Calculated properties

Q: What does PBEsol give for ordered Hf0.5Ti0.5O2 in #115 (in the HfZrO4 lattice)?
A: The calculated Eg is 2.03 eV.
As measured, Hf0.5Ti0.5O2 (orthorhombic, Pbcn) has an optical gap of 3.42 eV (nanostructure, nanocrystalline sputtered film, allowed indirect transition, optical transmission).